First-principles data

When Si on Hf's site next to Ta on Hf's site in monoclinic HfO2 in P21/c (charge +1) is calculated with r²SCAN, the ⟨q_Bader⟩ over 2 O atoms at 1.6 Å from the defect centre is -1.27 e, the Bader charge on a single O atom at 2.0 Å from the defect centre is -1.49 e, the ⟨q_Bader⟩ over 2 O atoms at 2.4 Å from the defect centre is -1.48 e, the Bader charge on a single O atom at 2.7 Å from the defect centre is -1.32 e, the Bader charge on a single O atom at 2.8 Å from the defect centre is -1.33 e and the Bader charge on a single O atom at 3.1 Å from the defect centre is -1.26 e.

We ran LAK on r2SCAN geometries on a Ga atom (bonded to 4 O; 3.26 Å from the defect) at interstitial H (charge +1; as a hydroxyl; nearest metals Ga at 2.3 Å, Ga at 2.3 Å, Ga at 2.5 Å, Ga at 3.3 Å and Ga at 3.3 Å) in amorphous gallium zinc oxide with an atomic Ga:Zn ratio of 5:1 (remark: such values missed their lab check; a learned potential made the glass) and found that its ⁷¹Ga QCC (C_Q) is -16.1 MHz.

We ran RPBE on Th diffusion along the coincidence interface of Ir(111) with N-terminated WC-type TaN(0001) (matched at 16:13 surface cells, rotated by 13.9°, TaN strained by 2.7% and 2.7%) (remark: the same calculation in r2SCAN missed its lab check; an idealized interface; may depend on the cell's width) and found that its activation energy for migration of the Th–vacancy pair on Ir sites along [-101] is 4.64 eV, its activation energy for migration of the Th–vacancy pair on Ir sites along [1-21] is 4.64 eV and its Em^[-101] (Th interstitial/interstitialcy) is 2.69 eV.

We ran ωB97M-V without VV10//ωB97X-D3(BJ) on gaseous GeH3(hmds) (name: (bis(trimethylsilyl)amino)germane) (remark: not checked against measurements) and found that its static isotropic electronic polarizability α_iso is 23.7 Å3.

We ran GGA-PBEsol on ZrO2 in the tetragonal P42/nmc structure with Gd replacing 12.5% of the cations, charge-balanced by vacancies on 3.12% of the O sites (epitaxially strained to the (001) plane of the polar phase at +2% biaxial strain, in its own lowest-energy orientation, single Zr28Gd4O62 SQS) (remark: not checked against measurements; the tetragonal cell is distorted, and is tetragonal only on average) and found that its smallest pseudocubic lattice constant is 5.174 angstrom, its intermediate pseudo-cubic cell parameter is 5.201 angstrom and its max(apc, bpc, cpc) is 5.384 angstrom.

When the SiH2(SiH3)-H cluster (silicon model) with its Si-H bond oxidized by H2O2 and HF in aqueous solution (multi-step oxidation pathway, 3 extra explicit waters, 1 mol L⁻¹ pre-associated etchant) is calculated with PBE0-D3(BJ)/SMD//B3LYP-D4 (remark: this method missed its lab check), the relative Gibbs energy of the pre-reactive complex (25 °C, separated reactants as zero) is 27.6 kJ/mol, the Gibbs free energy of the first transition state (Si-F bond formation and 2 H transfers) relative to the separated reactants at 25 °C is 86.3 kJ/mol, the relative Gibbs energy of the intermediate adduct (25 °C, separated reactants taken as zero) is 78.8 kJ/mol, the Gibbs free energy change from the separate reactants to transition state 2 (O–H bond formation, Si–H and O–O bond rupture, H transfer) at 25 °C is 129.9 kJ/mol and the ΔG of the product complex vs. separated reactants (25 °C) is -394.1 kJ/mol.

When an O atom (bonded to 2 In and 1 Zn; 3.62 Å from the defect) at an O vacancy (charge 0; the missing O was bonded to 1 In and 2 Zn; nearest metals Zn at 1.6 Å, Zn at 1.6 Å, In at 2.1 Å, Zn at 2.8 Å and In at 3.0 Å) in In-Ga-Zn oxide (amorphous, 1:1:2 metal atomic ratio) is calculated with LAK on r2SCAN geometries (remark: such values missed their lab check; a learned potential made the glass), the ¹⁷O quadrupole coupling constant (C_Q) is 3.26 MHz.

When an O atom (neighbours Zn at 2.05 Å (which has 4 O), In at 2.08 Å (5 O), In at 2.13 Å (5 O), Zn at 2.21 Å (4 O); 2.48 Å from the defect) at an O vacancy (charge +2; the missing O was bonded to 2 In and 1 Zn; nearest metals Zn at 2.2 Å, In at 2.3 Å, In at 2.4 Å, Zn at 2.7 Å and In at 3.0 Å) in In-Ga-Zn oxide (amorphous, 3:1:2 metal atomic ratio) is calculated with r2SCAN with a full core hole (remark: such values missed their lab check; a learned potential made the glass; includes a lasting rearrangement of the glass), the oxygen K-edge absorption threshold shift ΔE relative to the same atom in the absence of the defect is -0.08 eV and the O K-edge absorption centroid shift relative to the same atom without the defect is -0.12 eV.

We ran r²SCAN on MgZnO2 (Pmc21) with 12.5% of the Mg sites occupied by Zr (2.6×10²¹ cm⁻³) (ordered alloy, neutral dopants (periodic supercell), pristine r2SCAN lattice, site symmetry Cs, spin-orbit coupling excluded) (remark: not checked against measurements; the host is distorted throughout the cell; another form is close in energy, and other methods may prefer it; one dopant per cell can't show mixed charge states) and found that its free carriers per dopant in the host bands is 0.00.

When an O atom (neighbours Ga at 1.85 Å (which has 4 O), Zn at 1.89 Å (4 O), Zn at 1.92 Å (4 O)) in In-Ga-Zn oxide (amorphous, 1:1:4 metal atomic ratio) (quenched sample no. 5, free of defects) is calculated with r²SCAN (remark: not checked against measurements; a learned potential made the glass), the initial-state ΔBE(O 1s) vs. the O mean in the defect-free film is -0.28 eV.

We ran PBEsol on r2SCAN+rVV10 geometries on a Pbcn Hf0.5Zr0.5O2 (101) slab in vacuum (8 cation layers) (Miller indices referred to a 4.9 × 5.7 × 5.2 Å cell, alternating Hf and Zr planes, clean surface) (remark: not checked against measurements; it may have no barrier to the lower form; only metastable) and found that its absolute electrostatic potential energy difference between the vacuum regions on either side of the slab is 0.06 eV.

When a rhenium-on-zirconium substitution in lead zirconate titanate 50/50 (Pb2ZrTiO6) in R3m (growth conditions chosen to minimise the dopant's formation energy, chemical potentials of 0 eV (Re) and -6.29 eV (Zr) referenced to the elements) is calculated with r2SCAN with HSE06 band edges (remark: not checked against measurements), the formation energy at the VBM for charge state +3 is -5.99 eV, the formation energy at the VBM for charge state +2 is -4.08 eV, the formation energy at the VBM for charge state +1 is -1.98 eV, the formation energy at the VBM for charge state 0 is 0.20 eV, the formation energy at the VBM for charge state -1 is 3.42 eV and the formation energy at the VBM for charge state -2 is 6.67 eV.

When a Ga atom (bonded to 4 O; 3.64 Å from the defect) at interstitial H (charge -1; as H on metal; nearest metals Ga at 1.6 Å, Ga at 1.8 Å, Ga at 2.8 Å, Ga at 2.8 Å and Ga at 3.0 Å) in amorphous Ga2O3 is calculated with r²SCAN (remark: not checked against measurements; a learned potential made the glass; usually not the lowest form at this charge; includes a lasting rearrangement of the glass; without the cell's charged background, about 0.2 eV higher per unit of positive charge; with the core hole its sign may differ), the initial-state ΔBE(Ga 1s) vs. the Ga mean in the defect-free film is -0.06 eV and the initial-state Ga 1s core-level binding energy shift relative to the same atom in the defect-free structure is -0.01 eV.

We ran ωB97X-D3(BJ) on the pre-reactive complex for gas-phase ligand exchange between TaH(CH3)2Cl2 and BH3 to form TaH2(CH3)Cl2 and BH2CH3 (in the singlet electronic state) and found that its B-C bond distance (bond that forms during the reaction) is 3.16 angstrom and its B-C Mayer bond order (bond formed by the reaction) is 0.00.

When an N atom (bonded to 2 C and Zr, and to Cu of the surface; one of 2 alike) of intact adsorbed Zr(NMe2)4 on uncovered (111) face of copper (adsorption density 0.67 nm⁻²) is calculated with RPBE ΔSCF on r2SCAN+rVV10 geometries (remark: not checked against measurements), the N 1s BE shift (adsorbate-free surface WF added, ref. N bonded to 2 C and Zr in TDMAZ gas) is 0.07 eV.

We ran r2SCAN+rVV10 with HSE06 band edges on a gold interstitial in ordered GeSe0.75S0.25 in P-1 (ordered alloy) (remark: a lower state may be missing; a further charge may be stable) and found that its maximum stable charge state is 1 e and its minimum stable charge state is 0.00 e.